Simulation summary

Formula, Symmetry, Case, Method, Result
Ir5 Ta1, Cmmm, "(100) surface, 5.8 Å thin film", PBEsol, work function Φ 5.2 eV
Al4 Au2 Sc3, C2/m, -, r2SCAN, formation energy per atom -0.7 eV atom⁻¹
C5 Hf2 Zr3, C2/m, "B_C (next to 4 Hf and 2 Zr), 1 out of 15", r2SCAN, energy of substitution 1.3 eV
Co2 Fe3, I4/mmm, -, HISS, calculated E_gap 0.0 eV